At the r²SCAN molecular dynamics level, the recoil ejection of HfF from the surface of initially bare amorphous HfO2, then modified (O replaced by 2 F: 2.5 per nm²) (kick along the outward normal to the group HfF as a whole, which has 2 Hf-O and 2 Hf-F bonds to the surface and whose Hf lies 1.83 Å below the highest atom, 1.19 nm² cell at 0 K, one trajectory after a recoil of 17.18 eV, the departing fragment being the kicked atoms with any ligands that hung on them, less any that have broken away) (remark: a learned potential made the glass) shows a maximum force holding the departing fragment back of 9.59 eV/Å and a rise of the departing fragment at the peak restoring force of 1.23 Å.